{"formula": "monoclinic hafnium(IV) oxide", "sg": "P21/c, No. 14", "case": "pair made of a substitutional Ba impurity at the Hf site and a substitutional C impurity at the O site, charge +1, spin 1/2, on the O site with 3 Hf at a mean 2.08 Å, about C1 symmetry, nucleus: O with 4 Hf at 2.09 to 2.25 Å, 2.62 Å from the atom with the most spin", "xc": "r2SCAN on HSE06 geometries", "remark": "this charge is never the stable one", "¹⁷O quadrupole coupling constant [MHz]": -1.08, "site spin magnetisation (Voronoi-cell integration) [electrons]": 0.022}
{"formula": "H-Ge(111) surface with each top Ge atom singly terminated", "case": "etch step (*Ge)SiH(OH)2 + HF(g) → *GeH + SiHF(OH)2(g) (HF breaking the last Si-Ge back bond), simulation cell of 1.25 nm²", "xc": "r2SCAN+rVV10", "zero-point energy correction to the barrier relative to the adsorbed reactant [eV]": -0.12, "change in zero-point energy from the separated reactants to the transition state [eV]": -0.02, "ΔZPE for reactant adsorption [eV]": 0.1, "ΔE_ZPE (separated reactants → separated products) [eV]": 0.01}